## clean Si(111)-2×2 with adatoms, reaction As2(g) → As2* (adsorption of a growth species), 1.54 nm² cell
HSE06-D3(BJ)//r²SCAN+rVV10 results
remark: not checked against measurements; a bond of the slab itself opens; includes a rearrangement of the surface
adsorption energy E_ads (negative if bound): -3.79 eV